First-principles data

At the HSE06 on r²SCAN geometries level, a Ga atom (with a share of the trapped electrons; neighbours O at 1.86, 1.89 and 1.90 Å; nearest metal In at 2.69 Å; 1.5 Å from the defect) at an O vacancy (charge 0; the missing O was bonded to 1 In, 1 Ga and 1 Zn; nearest metals Ga at 1.5 Å, In at 1.7 Å, Zn at 2.3 Å, In at 3.2 Å and Zn at 3.4 Å) in amorphous In-Ga-Zn-O (In:Ga:Zn = 4:2:3) (remark: such values missed their lab check; a learned potential made the glass; the sign means little, as η is near 1) shows a quadrupole coupling C_Q of ⁷¹Ga of 12.8 MHz and a field-gradient asymmetry η of 0.98.
At the DFT (r2SCAN) level, an In atom (neighbours O at 2.04, 2.14, 2.17 and 2.51 Å; H at 1.72 Å; nearest metal Zn at 3.09 Å; 1.72 Å from the defect) at an O vacancy holding one H (charge -1; as H on metal; the missing O was bonded to 2 In and 1 Zn; nearest metals In at 1.9 Å, Zn at 2.2 Å, In at 2.2 Å, Ga at 3.3 Å and Ga at 3.6 Å) in amorphous InGaZnO4 (remark: such values missed their lab check, which had only other elements; a learned potential made the glass; it may ionize in a larger cell; metals trap two of the electrons, and in HSE06 such forms are almost never as stable as charge +1; includes a lasting rearrangement of the glass) shows a quadrupole coupling C_Q of ¹¹⁵In of -342 MHz and a field-gradient asymmetry η of 0.70.